First-principles data

GGA-PBEsol predicts that the (010) surface of beta-Ga2Se3 in Cc (5.8 Å film) has a mean distance to the nearest neighbour of 2.366 Å, a distance between the film's outermost nuclei of 4.066 Å and a shortest distance between two atoms of 2.335 Å. PBE+D3(BJ) gives a sheet of Sn2S3Se in Pmc21 (1 layer) a mean distance to the nearest neighbour of 2.604 Å, a height between the outermost atoms of 3.114 Å, a lattice constant a of 3.700 Å and a lattice constant b of 6.399 Å.